Calculated properties

LaCaBa10 (I4/mmm) was studied in DFT-PBEsol (remark: doubtful: the cell and its end members may not have kept one structure), where its energy of mixing from Ba5Ca and Ba5La in the P4/mmm structure equals -2.713 meV/atom.